Computed values

ωB97M-V/SMD//B3LYP-D4 run on the first intermediate in the aqueous cleavage of the Si-O bond of Si(OSiH3)(OH)2-OSiH3 (a cluster model of SiO2) by water (helped by H2SO4), 3 further explicit waters, etchant at 1 mol/L, its parts already together, associative path; at this point: adduct finished: Si-O Wiberg bond order (bond to the leaving group) = 0.56, intrinsic atomic orbital charge on the central Si = 1.87 e, intrinsic atomic orbital charge on the leaving O = -0.99 e
LAK on r2SCAN geometries run on amorphous InGaZnO_x (In/Ga/Zn molar ratio 4/2/3), O atom (bonded to 2 In and 1 Ga at 1.86 to 2.13 Å), undefected host, quenched structure no. 5 (remark: such values missed their lab check; a learned potential made the glass) finished: quadrupole coupling C_Q of ¹⁷O = 4.54 MHz